DFT results

At the r2SCAN level, an O atom (bonded to 2 Ga and 1 Zn; 2.66 Å from the defect) at interstitial H (charge +1; as a hydroxyl; nearest metals Zn at 2.5 Å, Zn at 2.5 Å, In at 2.8 Å, In at 2.8 Å and Ga at 2.9 Å) in amorphous InGaZnO4 of low density (5.24 g/cm³) (remark: not checked against measurements; a learned potential made the glass; includes a lasting rearrangement of the glass; without the cell's charged background, about 0.2 eV higher per unit of positive charge; with the core hole its sign may differ) shows an initial-state O 1s binding-energy shift (relative to its element's mean in the defect-free film) of 0.37 eV and an initial-state O 1s binding-energy shift (relative to the same atom without the defect) of 0.13 eV. According to r2SCAN, an O atom (bonded to 1 In and 3 Zn; 2.70 Å from the defect) at an O vacancy holding two H (charge +2; as one H on metal and a hydroxyl; the missing O was bonded to 3 In and 1 Zn; nearest metals Zn at 2.1 Å, In at 2.1 Å, In at 2.2 Å, In at 2.7 Å and Zn at 2.8 Å) in amorphous In-Zn-O with In:Zn = 1:3 (remark: not checked against measurements; a learned potential made the glass; without the cell's charged background, about 0.2 eV higher per unit of positive charge; with the core hole its sign may differ) has an initial-state O 1s binding-energy shift (relative to its element's mean in the defect-free film) of 0.01 eV and an initial-state O 1s binding-energy shift (relative to the same atom without the defect) of -0.01 eV.